Computed values

the gas-phase dissociation TaO(OMe)2⁺ → Ta(OMe)2 + O⁺
functional: ωB97M-V//ωB97X-D3(BJ)
remark: not checked against measurements; a ground state's spin is unsure
D(0 K): 14.02 eV

gas-phase dissociation Si(OH)(OtBu)3⁺ → Si(OH)(OtBu)2 + OtBu⁺ (rearranged)
functional: ωB97M-V//ωB97X-D3(BJ)
remark: not checked against measurements
D(0 K): 2.36 eV

anion dissociation (GeCl3⁻ → GeCl2⁻ + Cl, gas phase)
functional: ωB97M-V//ωB97X-D3(BJ)
remark: not checked against measurements
D(0 K): 4.34 eV

the gas-phase dissociation ZrCl3(OSiMe3)⁻ → ZrCl3⁻ + OSiMe3
functional: ωB97M-V//ωB97X-D3(BJ)
remark: not checked against measurements; a ground state's spin is unsure
D(0 K): 5.49 eV

the gas-phase dissociation ScCl2(NCO)⁺ → ScCl2⁺ + NCO
functional: ωB97M-V//ωB97X-D3(BJ)
remark: not checked against measurements
D(0 K): 1.68 eV

gas-phase dissociation Cu(nacnac)(CO)⁺ → Cu(nacnac) + CO⁺, nacnac: N,N'-dimethyl-2,4-pentanediiminato
functional: ωB97M-V//ωB97X-D3(BJ)
remark: not checked against measurements
D(0 K): 8.84 eV

gas-phase dissociation AlHPh⁺ → AlPh⁺ + H
functional: ωB97M-V//ωB97X-D3(BJ)
remark: not checked against measurements
D(0 K): 3.08 eV

gas-phase dissociation nPrCOOH⁺ (rearranged) → nPr⁺ (rearranged) + HOCO, parent molecule: butyric acid
functional: ωB97M-V//ωB97X-D3(BJ)
remark: not checked against measurements
D(0 K): 1.81 eV

anion dissociation (Sn(O)H⁻ → SnO⁻ + H, gas phase)
functional: ωB97M-V//ωB97X-D3(BJ)
remark: not checked against measurements
D(0 K): 2.47 eV

the gas-phase dissociation GeO(OH)2⁺ → Ge(OH)2⁺ + O
functional: ωB97M-V//ωB97X-D3(BJ)
remark: not checked against measurements
D(0 K): 2.89 eV

the gas-phase dissociation SiF(NCO)⁺ → Si(NCO)⁺ + F
functional: ωB97M-V//ωB97X-D3(BJ)
remark: not checked against measurements
D(0 K): 3.29 eV

the gas-phase dissociation ScCl3(OH2)⁻ → ScCl2(OH2) + Cl⁻
functional: ωB97M-V//ωB97X-D3(BJ)
remark: not checked against measurements
D(0 K): 2.63 eV

gas-phase dissociation Ru(acac)2⁻ → Ru(acac) + acac⁻, acac: acetylacetonato
functional: ωB97M-V//ωB97X-D3(BJ)
remark: not checked against measurements; a ground state's spin is unsure
D(0 K): 2.68 eV

gas-phase dissociation SiCpF⁻ (rearranged) → SiCp⁻ (rearranged) + F
functional: ωB97M-V//ωB97X-D3(BJ)
remark: not checked against measurements; a ground state's spin is unsure; the ion is at best metastable
D(0 K): 5.71 eV

Si⁻ formation from gas-phase SiI⁻ by iodine atom loss
functional: ωB97M-V//ωB97X-D3(BJ)
remark: not checked against measurements
D(0 K): 3.13 eV

the gas-phase dissociation RhCp(CO)(NCMe)⁺ → RhCp(CO)⁺ + MeCN, NCMe: acetonitrile
functional: ωB97M-V//ωB97X-D3(BJ)
remark: not checked against measurements
D(0 K): 1.99 eV